formula & symmetry & method & K$_{0}$ [GPa] \\
\hline
HoAu$_{2}$Si$_{2}$ & #139 & DFT-r2SCAN & 130 \\
delafossite CuInO2 & R-3m & DFT-r2SCAN & 140 \\
HfCoIrZn & #216 & DFT-r2SCAN & 180 \\
YAgSi$_{2}$ & #63 & DFT-r2SCAN & 101 \\
MgV$_{6}$O$_{5}$F$_{19}$ & #1 & r²SCAN+U+rVV10 & 36 \\
Hf$_{8}$CN$_{4}$ & #166 & DFT-r2SCAN & 205 \\
Mg2NbNi3Sb3 & Cc & DFT-r2SCAN & 111 \\
Ba$_{3}$Rh$_{7}$B$_{2}$ & #166 & DFT-r2SCAN & 113 \\
Sr$_{2}$Pt$_{4}$Ga$_{3}$Al & #115 & DFT-r2SCAN & 95 \\
Cd(OH)Cl & #186 & r²SCAN+rVV10 & 51 \\
Mg$_{3}$Pt$_{3}$Zn$_{2}$ & #71 & DFT-r2SCAN & 127 \\
BaY$_{4}$Ag$_{5}$ & #123 & DFT-r2SCAN & 59 \\
CaPdSi & #44 & DFT-r2SCAN & 91 \\
Ba$_{3}$Sn$_{2}$MoO$_{9}$ & #12 & r²SCAN+U & 163 \\
Cs$_{2}$RbCoH$_{6}$ & #225 & DFT-r2SCAN & 24 \\
CdAlSbSe & #160 & r²SCAN+rVV10 & 55 \\
Mg2MnPd9 & P4/mmm & DFT-r2SCAN & 148 \\
Y$_{2}$VO$_{5}$ & #15 & r²SCAN+U & 96 \\
Ta$_{5}$Au & #65 & DFT-r2SCAN & 208 \\
CoFeSe$_{2}$ & #115 & r²SCAN+rVV10 & 30 \\
Pd$_{8}$ZnSb$_{2}$ & #71 & DFT-r2SCAN & 152 \\
Hf$_{4}$Co$_{3}$Rh & #166 & DFT-r2SCAN & 161 \\
Mg3NiPd2In3 & P-62m & DFT-r2SCAN & 87 \\
YFe$_{6}$Sn$_{6}$ & #71 & DFT-r2SCAN & 103 \\